Computed values

| crystal | space group | functional | Voigt–Reuss–Hill shear modulus [GPa] | polycrystalline Young's modulus (Hill) [GPa] | Poisson's ratio (Hill) | isotropic aggregate V_P [km/s] | aggregate shear-wave velocity V_S [km/s] | elastic-constant Debye temperature T_D [K] |
|---|---|---|---|---|---|---|---|---|
| Cu2AgAu | P2/m | SevenNet-0 (machine-learned potential) | 24.69 | 69.18 | 0.401 | 3.564 | 1.447 | 196.9 |